Simulation summary

fluorite-type PtAl$_2$ [Fm$\bar{3}$m] (+3% biaxial strain in the (110) plane) was studied in PBE+rVV10L, where its density of electronic states g(E) within roughly 0.2 eV on either side of the Fermi level equals 0.404 states/eV per atom, its average band velocity magnitude at E$_F$ equals 9.603 10⁵ m/s, its intraband plasma frequency ω$_p$ (isotropic average) equals 7.771 eV, its ρ$_{0λ}$ averaged over transport directions equals 8.422 10⁻¹⁶ Ω m² and its average in-plane normal stress (+ tensile, − compressive) equals 3.529 GPa.
MgBe$_2$N$_2$ [P$\bar{3}$m1] (-1% uniaxial strain along [0001]) was studied in TPSS, where its E$_{strain}$ equals 1.261 meV per atom and its σ (uniaxial, tension positive) equals -3.951 GPa.